Computed values

| Formula | Case | Functional | Remark | qB(reacting Ru, TS) from Bader charge analysis [e] | qB(reacting Si, TS) from Bader charge analysis [e] | qB(reacting H, TS) from Bader charge analysis [e] |
|---|---|---|---|---|---|---|
| clean ruthenium (0001) surface | reaction SiH2(NEt2)2 → SiH(NEt2)2* + H* (SiH2(NEt2)2 = bis(diethylamino)silane) at a full inhibitor layer of butanethiol (bound by BuSH → C4H9S* + ½ H2; 5.7 per nm²), less one molecule per cell,, 1.57 nm² periodic slab model | r²SCAN+rVV10 | an unconfirmed saddle | -0.27 | 2.33 | -0.18 |